Computed values

Compound & Space group & System & Functional & Remark & Result \\
\hline
Ta2Mo3Te10 & C2/m & - & r2SCAN+D4 & - & mean surface energy of the equilibrium morphology 0.31 J m-2; area fraction of the dominant facet family in the Wulff shape 59 %; flatness of the Wulff construction 3.34; crystal elongation from the Wulff construction 1; sphericity (Wulff construction) 0.72; energy of formation for a particle 5 nanometres in size -0.249 eV/atom \\
LiNbO3-type PbZnO$_3$ & - & (0001) surface & r2SCAN & may be polar & surface energy per unit area 1.3 J m-2 \\
rhombohedral CuGaAl & R-3m & - & r2SCAN & - & shear modulus G 46 GPa; Young modulus 119 GPa \\
orthorhombic NaV$_2$O$_4$F & Pmmn & - & HSE06 & - & net magnetic moment μ 0.0 Bohr magnetons per atom \\
cubic Al$_2$Hf$_2$O$_7$ & Fd-3m & - & HSE06 & - & calculated direct gap E$_g$^dir 4.78 eV \\
monoclinic PbZnIn$_4$V$_6$O$_{24}$ & C2/m & - & r2SCAN+U & - & formation enthalpy -2.1 eV/atom \\
TlGdW2O8 & I-4 & neutral Tl vacancy & r2SCAN & - & change in net spin moment caused by a single vacancy -0.92 μB \\
triclinic Cs$_3$Rb$_3$In$_6$Sb$_4$Te$_8$ & P-1 & - & r2SCAN+rVV10 & - & compression modulus 16 GPa \\
tetragonal Cs$_2$CaSiTe$_4$ & I-42m & (110) surface & HSE06, as a correction to r2SCAN+rVV10 & about 2.1 eV more on a face of like energy & IP_HSE06 3.73 eV; EA (HSE06, most stable surface) 1.27 eV \\
trigonal Cu$_2$SiO$_3$ & P-3 & - & r2SCAN & - & calculated direct gap E$_g$^dir 2.10 eV \\
monoclinic PtV$_2$O$_6$ & C2/c & - & r2SCAN & - & shear modulus G 26 GPa; Young modulus 69 GPa \\
CuZr2S4 & Fd-3m & - & r2SCAN & - & net magnetic moment μ 0.0 Bohr magnetons per atom \\
orthorhombic HgSiSe$_3$ & Pnma & (001) surface & r2SCAN & - & surface energy per unit area 0.2 J m-2 \\
rhombohedral K$_3$Mo$_4$O$_{12}$ & R-3 & - & r2SCAN+U & - & density ρ 3.70 g/cm^3; signed distance to the hull of all other phases (positive above) 18 meV atom⁻¹ \\
Tl2Ge2O7 & C2/m & - & HSE06 & - & calculated E$_g$ 1.9 eV \\
monoclinic Y$_4$Zr$_5$W$_2$C$_8$ & C2/m & - & r2SCAN & - & formation enthalpy -0.6 eV/atom \\
monoclinic Ag$_2$Al$_2$TeS$_3$ & C2 & - & HSE06 & - & calculated direct gap E$_g$^dir 2.64 eV; calculated band gap in the presence of spin-orbit coupling 2.54 eV; density ρ 4.35 g/cm^3; signed distance to the hull of all other phases (positive above) 40 meV atom⁻¹ \\
WP8O12 & R-3m & - & r2SCAN & - & net magnetic moment μ 0.0 Bohr magnetons per atom \\
cubic Cu$_3$Al$_5$As$_2$Se$_6$ & I2$_1$3 & - & r2SCAN+rVV10 & - & volume 22 Å³/atom \\
monoclinic LaBiO$_4$ & C2/c & - & r2SCAN & - & shear modulus G 60 GPa; Young modulus 155 GPa \\
ErPt2 & Fd-3m & (311) surface & r2SCAN & - & work function φ 4.0 eV \\
Zn2PCl & P-3m1 & - & HSE06 & - & volume 23 Å³/atom \\
monoclinic LaPtAuSn$_2$ & P2$_1$/m & (001) surface & r2SCAN & - & surface energy per unit area 0.9 J m-2 \\
ZnRe2N4 & Pnnm & - & r2SCAN & - & shear modulus G 99 GPa; Young modulus 257 GPa \\